Calculated properties

At the DFT-HSE06 level, an Ag-for-Si substitution in 4H-CSi (4H polytype, charge -2, spin 1/2, on the hexagonal site of Si, about C1 symmetry, nucleus: Si with 4 C at 1.83 to 1.90 Å, 4.94 Å from the atom with the most spin) (remark: rough, as it's sensitive to the k-mesh; the isotropic part lacks core polarization) shows an isotropic ²⁹Si hyperfine coupling a of 17.4 MHz and an axial ²⁹Si hyperfine coupling b (A∥ = a + 2b) of -0.82 MHz.

According to DD-PBE0 on HSE06 geometries, a B-for-Si substitution neighboring a N-on-O antisite in N2OSi2 in #36 (charge -1, spin 1/2, about C1 symmetry, nucleus: Si with 1 O at 1.63 Å and 3 N at 1.70 to 1.75 Å, 3.93 Å from the atom with the most spin) (remark: the isotropic part lacks core polarization) has an isotropic ²⁹Si hyperfine coupling a of -7.23 MHz and an axial ²⁹Si hyperfine coupling b (A∥ = a + 2b) of -0.87 MHz.